formula  space group  system  method  remark  defect formation energy [eV]
Ca3Mg4La  P4/mmm  neutral La-on-Ca antisite (site 1 of 2), 32-atom cell, from the pure elements  LDA  -  0.0
Sc$_{2}$Rh$_{6}$B  Fm$\bar{3}$m, #225  neutral boron self-interstitial, 36-atom simulation cell, with respect to the elemental phases  PBEsol  -  0.2
ordered Cd$_{0.75}$Zn$_{0.25}$Se$_{0.5}$Te$_{0.5}$  Pmm2, #25  neutral zinc-on-cadmium antisite defect (site 3 of 3), 32-atom simulation cell, with respect to the elemental phases  r²SCAN+SOC  doubtful: it includes the strain energy of another functional's geometry  0.0
WMo  Amm2  neutral Mo-on-W antisite (site 3 of 3), 36-atom cell, Mo-rich  r2SCAN  -  0.0
SrScPO  Pmc21  neutral Sr vacancy, 32-atom cell, from the pure elements  r²SCAN+rVV10  -  6.3
CaTi$_{2}$IrO$_{8}$  Cmmm, #65  neutral iridium-on-titanium antisite defect, 24-atom simulation cell, with respect to the elemental phases  HSE06  doubtful: it includes the strain energy of another functional's geometry  7.2
ScZnIn  P63mc  neutral Zn interstitial, 36-atom cell, from the pure elements  r2SCAN  -  1.2
Au$_{2}$Ga$_{2}$Sb  P6$_{3}$/mmc, #194  neutral gold-on-antimony antisite defect, 30-atom simulation cell, with respect to the elemental phases  r2SCAN  -  0.0